Calculated properties

Calculations on the gas-phase reaction Ru(dmpd)2 + C6H5OH → Ru(OC6H5)(dmpd) + Hdmpd (second reactant: a molecular model of a phenolic hydroxyl; surface modeled: an oxidised carbon mask, or a resist; Hdmpd: 2,4-dimethyl-1,3-pentadiene, dmpd: 2,4-dimethylpentadienyl) with ωB97M-V//ωB97X-D3(BJ) (remark: not checked against measurements) yield an enthalpy change of the reaction at 298 K of 129.4 kJ/mol, a ΔG_rxn (100 °C, 1 bar) of 105.8 kJ/mol, a ΔG_rxn (200 °C, 1 bar) of 101.0 kJ/mol, a ΔG_rxn (300 °C, 1 bar) of 96.5 kJ/mol and a ΔG_rxn (400 °C, 1 bar) of 92.3 kJ/mol. Calculations on the protonolysis reaction SiCl(CH3)3(g) + CH3SH(g) → Si(CH3)3(SCH3)(g) + HCl(g) with r2SCAN-D4//ωB97X-D3(BJ) yield an enthalpy change of the reaction at 298 K of 49.7 kJ/mol. With PBE0-D3(BJ)//ωB97X-D3(BJ), we obtain for the protonolysis reaction ScCl3(g) + CH3SH(g) → Sc(CH3S)Cl2(g) + HCl(g) (remark: the same calculation in ωB97M-V missed its lab check on transition metals' reaction enthalpies) an enthalpy change of the reaction at 298 K of 69.0 kJ/mol. With r2SCAN-D4//ωB97X-D3(BJ), we obtain for the gas-phase insertion reaction of GeH2 with Al(CH3)2Cl giving Al(GeH2Cl)(CH3)2 (remark: the bond is only partly broken in the product) an enthalpy change of the reaction at 298 K of -127.3 kJ/mol. With ωB97M-V//ωB97X-D3(BJ), we obtain for the gas-phase reaction of RhH(PF3)3 with SiH4 giving the oxidative-addition product RhH2(SiH3)(PF3)3 (remark: this method missed its lab check on transition metals' reaction enthalpies) an enthalpy change of the reaction at 298 K of -87.2 kJ/mol, a ΔG_rxn (100 °C, 1 bar) of -29.4 kJ/mol, a ΔG_rxn (200 °C, 1 bar) of -13.7 kJ/mol, a ΔG_rxn (300 °C, 1 bar) of 1.8 kJ/mol and a ΔG_rxn (400 °C, 1 bar) of 17.1 kJ/mol. With ωB97M-V//ωB97X-D3(BJ), we obtain for the ligand redistribution CuI(g) + TiCl4(g) → CuCl(g) + TiCl3I(g) (remark: not checked against measurements) an enthalpy change of the reaction at 298 K of 55.6 kJ/mol, a ΔG_rxn (100 °C, 1 bar) of 52.0 kJ/mol, a ΔG_rxn (200 °C, 1 bar) of 51.3 kJ/mol, a ΔG_rxn (300 °C, 1 bar) of 50.7 kJ/mol and a ΔG_rxn (400 °C, 1 bar) of 50.2 kJ/mol. With PW6B95-D3(BJ)//ωB97X-D3(BJ), we obtain for the ligand redistribution Rh(CH2CHCH2)3(g) + GeH4(g) → RhH(CH2CHCH2)2(g) + GeH3CH2CHCH2(g) (remark: not checked against measurements) an enthalpy change of the reaction at 298 K of 38.3 kJ/mol. Calculations on the gas-phase protolysis Ti(N(CH3)2)3Cp + HI → Ti(N(CH3)2)2CpI + HN(CH3)2 with PW6B95-D3(BJ)//ωB97X-D3(BJ) (remark: the same calculation in ωB97M-V missed its lab check on transition metals' reaction enthalpies) yield an enthalpy change of the reaction at 298 K of -110.0 kJ/mol. Calculations on gas-phase Al(CH3CH(CH3)O)(CH3)2 + HBr → Al(CH3)2Br + CH3CH(CH3)OH with CCSD(T)//ωB97X-D3(BJ) yield an enthalpy change of the reaction at 298 K of -24.9 kJ/mol. With PW6B95-D3(BJ)//ωB97X-D3(BJ), we obtain for the ligand redistribution AlF3(g) + In(CH3)3(g) → Al(CH3)F2(g) + In(CH3)2F(g) (remark: not checked against measurements) an enthalpy change of the reaction at 298 K of 38.8 kJ/mol. Calculations on the gas-phase protolysis Co(acac)2 + CH3CH(CH3)OH → Co(CH3CH(CH3)O)(acac) + Hacac (Hacac: acetylacetone (enol), acac: acetylacetonate) with PW6B95-D3(BJ)//ωB97X-D3(BJ) (remark: the same calculation in ωB97M-V missed its lab check on transition metals' reaction enthalpies) yield an enthalpy change of the reaction at 298 K of 117.2 kJ/mol. Calculations on the protonolysis reaction SiF4(g) + CH3CH(CH3)OH(g) → SiF3OCH(CH3)2(g) + HF(g) with PBE0-D3(BJ)//ωB97X-D3(BJ) yield an enthalpy change of the reaction at 298 K of 22.9 kJ/mol. With r2SCAN-D4//ωB97X-D3(BJ), we obtain for the gas-phase protolysis Ti(N(CH3)2)2Cl2 + HCl → Ti(N(CH3)2)Cl3 + HN(CH3)2 (remark: the same calculation in ωB97M-V missed its lab check on transition metals' reaction enthalpies) an enthalpy change of the reaction at 298 K of -51.2 kJ/mol. Calculations on the gas-phase reaction CH3CH2NCH2 → CH2NCH2 + CH3 with ωB97M(2)//PBE0-D3(BJ) (remark: not checked against measurements) yield a reaction enthalpy Δ_rH at T = 298 K of 333.4 kJ/mol. Calculations on the ligand redistribution Hf(CH3)2I2(g) + Al(CH3)3(g) → Hf(CH3)3I(g) + Al(CH3)2I(g) with r2SCAN-D4//ωB97X-D3(BJ) (remark: not checked against measurements) yield an enthalpy change of the reaction at 298 K of 29.9 kJ/mol. Calculations on the gas-phase protolysis WCl6 + (CH3)3CNH2 → W((CH3)3CNH)Cl5 + HCl with r2SCAN-D4//ωB97X-D3(BJ) (remark: the same calculation in ωB97M-V missed its lab check on transition metals' reaction enthalpies) yield an enthalpy change of the reaction at 298 K of -0.2 kJ/mol. With r2SCAN-D4//ωB97X-D3(BJ), we obtain for the protonolysis reaction SiF3NH2(g) + NH3(g) → SiF2(NH2)2(g) + HF(g) an enthalpy change of the reaction at 298 K of 76.0 kJ/mol. With CCSD(T)//ωB97X-D3(BJ), we obtain for the ligand redistribution WO2Cl2(g) + SiF4(g) → WO2ClF(g) + SiClF3(g) (remark: not checked against measurements) an enthalpy change of the reaction at 298 K of 63.1 kJ/mol. With PBE0-D3(BJ)//ωB97X-D3(BJ), we obtain for the gas-phase ligand exchange MoF5 + SiH2Cl2 → MoHF4 + SiHCl2F (remark: not checked against measurements) an enthalpy change of the reaction at 298 K of -49.8 kJ/mol. Calculations on the gas-phase oxidative addition CuCp + CH3CH2I → Cu(C2H5)CpI with r2SCAN-D4//ωB97X-D3(BJ) (remark: the same calculation in ωB97M-V missed its lab check on transition metals' reaction enthalpies; a species has a lower, rearranged form) yield an enthalpy change of the reaction at 298 K of -169.2 kJ/mol. Calculations on the ligand redistribution WCl6(g) + GeH4(g) → WHCl5(g) + GeH3Cl(g) with PBE0-D3(BJ)//ωB97X-D3(BJ) (remark: not checked against measurements) yield an enthalpy change of the reaction at 298 K of 18.0 kJ/mol. With PW6B95-D3(BJ)//ωB97X-D3(BJ), we obtain for the ligand redistribution NbH2Cl3(g) + SiH4(g) → NbH3Cl2(g) + SiH3Cl(g) (remark: not checked against measurements) an enthalpy change of the reaction at 298 K of 46.2 kJ/mol. With PBE0-D3(BJ)//ωB97X-D3(BJ), we obtain for the ligand redistribution RhCl3(g) + SiH2I2(g) → RhCl2I(g) + SiH2ClI(g) (remark: not checked against measurements; a ground state's spin is unsure) an enthalpy change of the reaction at 298 K of -82.0 kJ/mol. Calculations on the gas-phase protolysis HfF3I + HI → HfF2I2 + HF with PBE0-D3(BJ)//ωB97X-D3(BJ) (remark: the same calculation in ωB97M-V missed its lab check on transition metals' reaction enthalpies) yield an enthalpy change of the reaction at 298 K of 32.3 kJ/mol.